Computed values

According to PBE, an ultrathin sheet of InS (uniaxial strain of -1.6% in the sheet plane, transverse to the shortest primitive vector) has an E_strain of 1.772 meV/atom and an in-plane uniaxial stress (+ tensile, − compressive) of -0.874 N/m.
At the LDA level, Ti3Pd3GeSi2 (P-62m) (pressurized to 12 GPa) shows a N(E) within ~0.2 eV of E_F of 0.509 states/eV per atom.
According to PBEsol, AuAg3In3Ga (Amm2) (-1% biaxial strain in the (010) plane) has a N(E) within ~0.2 eV of E_F of 0.327 states/eV per atom.
At the optB86b-vdW level, Sn2AsBr (Amm2) (pressurized to 1.5 GPa) (remark: doubtful) shows a N(E) within ~0.2 eV of E_F of 0.138 states/eV per atom.
At the PBE level, B20 CoSi (+2.4% (111) biaxial strain, out-of-plane dimension fixed) shows an E_strain of 19.23 meV/atom and an average in-plane stress (tensile positive) of 11.02 GPa.
According to HSE06@PBE, Hf3Ge3Si6N16 (P1) has a theoretical energy band gap of 4.34 eV.
According to PBEsol, wurtzite LiF (P63mc) (-2% biaxial strain in the (0001) plane) has an E_strain of 2.606 meV/atom and an average in-plane stress (tensile positive) of -1.742 GPa.
According to RPBE, rock-salt HfC (Fm-3m) (+1% biaxial strain in the (001) plane) has a lowest optical phonon frequency at Γ (imaginary shown as negative) of 399.0 cm^-1.